Calculated properties

[r²SCAN] CaO (space group P6₃/mmc, hexagonal): bulk modulus = 114 GPa [measured: CaO (lime, Fm-3m): bulk modulus = 114.7 GPa (single crystal, 298 K, adiabatic)]
[r²SCAN] Ti₂Ag₂Al (space group I4/mmm, tetragonal): bulk modulus = 104 GPa
[GGA-PBEsol] CaNb₂O₄ (space group Cmm2, orthorhombic): bulk modulus = 166 GPa
[r²SCAN+rVV10] GdO (space group R-3m): bulk modulus = 110 GPa
[r²SCAN+U+rVV10] Fe₂O(NO₃)₄ (space group C2/c, monoclinic): bulk modulus = 17 GPa
[r²SCAN] CdAl2S4 (space group Pnma): bulk modulus = 39 GPa [measured: CdAl2S4 (tetragonal, I-4): bulk modulus = 44.6 GPa]
[r²SCAN] BaMn₄FeGeP₂ (space group P4/mmm, tetragonal): bulk modulus = 62 GPa
[r²SCAN] LaAu3O6 (space group P-3m1): bulk modulus = 88 GPa